Simulation summary

## HgBiO2Cl (space group Cmcm)
r²SCAN+rVV10 results
magnetic moment: 0.00 μ_B/atom